First-principles data

With DFT-LDA, we obtain for Pd9AlSn2 in P-3m1 (remark: doubtful: it includes the strain energy of another functional's geometry) an enthalpy of mixing ΔH_mix from the Pm3̄m end members Pd₃Sn and Pd₃Al of 10.28 meV per atom.